With HSE06 hybrid DFT, we obtain for interstitial Au in cubic ordered In₀.₇₅Al₀.₂₅As (P-43m, No. 215) (an ordered alloy) a shortest Au–As separation, defect charge +1 of 2.56 Å.